We ran LDA on PNO$_{2}$F$_{6}$ in C2/m and found that its calculated E$_{gap}$ is 3.88 eV. We ran r²SCAN-L on CdHgS2 in P-4m2 (at 2 GPa) and found that its calculated E$_{gap}$ is 0.47 eV. We ran r2SCAN on Sc2Te3 in C2/c (at 4 GPa) and found that its calculated E$_{gap}$ is 0.00 eV. We ran GLLB-SC on GeC in P6$_{3}$mc (using the SiC cell parameters) and found that its calculated E$_{gap}$ is 3.49 eV. When InPS3Se in P1 (-1.5% uniaxial strain along [001]) is calculated with r2SCAN, the calculated E$_{gap}$ is 2.51 eV. We ran evGW0@r²SCAN on Li3Zr3Pd2PtGa3 in Imm2 and found that its calculated E$_{gap}$ is 1.37 eV. We ran evGW0@PBEsol on B$_{5}$As$_{2}$Sb$_{3}$ in Imm2 and found that its calculated E$_{gap}$ is 1.16 eV. When Ga$_{3}$BN$_{2}$P$_{2}$ in P3m1 (using the Al$_{3}$BN$_{2}$P$_{2}$ cell parameters) is calculated with AM05, the calculated E$_{gap}$ is 0.00 eV.